Computed values

Within r2SCAN meta-GGA, HgCd3STe3 [Pm] is found to have an average volume per atom of 32.8 Å^3/atom.